We ran hybrid DFT (HSE06) on Ag<sub>2</sub>Te (silver telluride) in P2<sub>1</sub>2<sub>1</sub>2<sub>1</sub> and found that its computed E<sub>g</sub> is 0.48 eV. Experimentally, Ag2Te (P21/c) has a band gap of 0.06 eV.

We ran PET-OMat-S (machine-learned potential) on HfMgNiZn in F-43m and found that its E<sub>form</sub> is -0.26 eV atom⁻¹.

We ran PET-OMat-S (machine-learned potential) on ordered Ba<sub>0.5</sub>Sr<sub>0.5</sub>IBr in Pmn2<sub>1</sub> and found that its Voigt–Reuss–Hill shear modulus is 9.93 GPa, its Hill Young's modulus E<sub>H</sub> is 26.31 GPa, its frequency of the highest optical mode at Γ in the computed cell is 122.1 1/cm, its BaIBr–SrIBr mixing energy (Pnma endmembers as reference) is 5.600 meV/atom, its Poisson's ratio (Voigt–Reuss–Hill average) is 0.325 and its aggregate compressional wave velocity V<sub>P</sub> is 2.821 km s⁻¹.

We ran DFT-LDA on AlB2P3 in P3m1 (at 7.5 GPa) and found that its density of states within about 0.4 eV of the Fermi energy is 0.162 states/eV per atom.

We ran DFT (r2SCAN) on Al<sub>2</sub>Mn<sub>3</sub>Ti<sub>6</sub>Tl in Cmmm and found that its theoretical density is 6.514 g/cc, its mean distance to the closest neighbouring atom is 2.618 Å, its lattice parameter a is 4.335 Å, its cell parameter along the b axis is 13.02 Å, its c is 6.417 Å and its average distance from the Al site to its 12 nearest neighbors is 2.902 Å.

When BaScGeF in P4/nmm (on the lattice of BaAlGeF) is calculated with revTPSS, the density of states within about 0.2 eV of the Fermi energy is 0.456 states/eV per atom.

When AgCu<sub>5</sub> in Cmmm is calculated with DFT (PBEsol), the lowest ω<sub>opt</sub>(Γ) (< 0 if imaginary) is 122.1 1/cm.

We ran DFT-LDA on BeCdHgTe<sub>3</sub> in Imm2 and found that its computed smallest direct gap is 0.476 eV.

When beta-zirconium monosilicide is calculated with LAK, the density of states within about 0.2 eV of the Fermi energy is 0.266 states/eV per atom.

We ran PET-OMat-S (machine-learned potential) on YScCu2 in Fm-3m and found that its E<sub>form</sub> is -0.24 eV atom⁻¹.

We ran hybrid DFT (HSE06) on AgNbPt<sub>2</sub> in P4/mmm and found that its volume per atom is 16.3 Å³/atom.

We ran r2SCAN+D3(BJ) on delta-GaSe in P63mc (+2% uniaxial strain along [11-20], other dimensions held) and found that its lowest ω<sub>opt</sub>(Γ) (< 0 if imaginary) is 11.64 1/cm.